First-principles data

r²SCAN ΔSCF on r²SCAN+rVV10 geometries run on α-cristobalite SiO2(101) with 4.9 Q³ silanols/nm², C atom (in C2H6GaN; bonded to 3 H and N; one of 2 alike) of the adsorbed product of the step O-Ga(NMe2)2* + H → O-Ga(NMe2)* + HNMe2 (earlier: Ga(NMe2)3 monomer binds at O-H and loses NMe2 as HNMe2), coverage = 0.61/nm2 (remark: its lab check passed, but had no case like this; the product may have lower forms) finished: BE(C 1s) relative to E_vac of the surface prior to adsorption (single-line experimental calibration) = 291.23 eV
HSE06 ΔSCF on r²SCAN+rVV10 geometries run on fluorinated monoclinic HfO2(-111) with a surface F density of 18.3 × 10¹⁴ cm⁻², C atom (bonded to 2 H and C, and to Hf of the surface) of intact adsorbed AlEt3, coverage = 0.76/nm2 (remark: its lab check passed, but had no case like this; the surface is metastable, as it has a lower form; partly dissociated, with a bond stretched by over 18%; a bond of the surface opens) finished: BE(C 1s) relative to E_vac of the surface prior to adsorption (single-line experimental calibration) = 290.37 eV